Simulation summary

At the DFT (PBEsol) level, Al3Sc2 in P4/m, tetragonal (remark: without LO-TO splitting) shows a highest Γ-point phonon frequency of 305 cm^-1.
According to DFT (r2SCAN), In2AgSn2 in P-3m1 has a volume per atom of 26.6 Å³/atom.
At the HISS+SOC level, stannite HgCu2SiTe4 in I-42m, tetragonal (+3% (110) biaxial strain, out-of-plane dimension fixed) shows a calculated smallest direct gap of 0.801 eV, a total energy per atom referenced to zero strain of 18.50 meV/atom and an average in-plane stress (tensile positive) of 3.303 GPa.
At the DFT (PBEsol) level, PdLaP in I41md, tetragonal (remark: without LO-TO splitting) shows a highest Γ-point phonon frequency of 323 cm^-1.
At the DFT (LDA) level, TaCuSi2 in P4/nmm (remark: doubtful: it includes the strain energy of another functional's geometry) shows an enthalpy of formation of -0.42 eV/atom.
According to hybrid DFT (HSE06), potassium peroxydicarbonate (KCO3) in R-3c, rhombohedral (remark: doubtful: the average over energy may be far from the value at the Fermi level itself, and can even change the other way) has a density of electronic states g(E) within roughly 0.2 eV on either side of the Fermi level of 1.013 states/eV per atom.
According to DD-PBE0, TiSnO4 in I41/amd has a calculated electronic band gap of 5.05 eV.
At the rev-vdW-DF2 level, GaAlIn2S2Se2 in Pm, monoclinic shows a volume per atom of 26.1 Å³/atom.